Computed values

Formula & Space group & Case & Theory & Remark & Result \\
\hline
ScHfMo4 & F-43m & pressure: 5 GPa & PBEsol & - & atomic volume 17.1 A^3/atom \\
K4CdAsP & R3m & - & HSE06 & - & computed band gap Eg 1.41 eV \\
In5P4As & Imm2 & - & LDA & doubtful: the gap is so narrow that the bands may be inverted & direction-averaged hole mass mh (harmonic mean) 0.069 m₀ \\
Li2MgBr4 & Cmmm & +2.25% shear, axes [100] and [001] & rVV10 & - & computed smallest direct gap 4.223 eV \\
Fr2PbCl4 & I4/mmm & - & rMS-RPBEl & - & formation energy per atom -1.58 eV atom⁻¹ \\
Mg4Au4Cd3Ga & P-43m & - & MACE-MPA-0 (machine-learned potential) & - & isotropic aggregate VP 2.843 km/s; aggregate shear-wave velocity VS 1.120 km/s; θD from the mean sound velocity 133.7 K \\
KNa2Sb & Fm-3m & +1.6% biaxial strain in the (001) plane, other dimensions held & PBEsol & - & strain energy 1.615 meV/atom; direction-averaged in-plane stress σip (positive for tension) 0.697 GPa \\
K2AlTlTe4 & I-42m & - & HISS & - & atomic volume 34.2 A^3/atom \\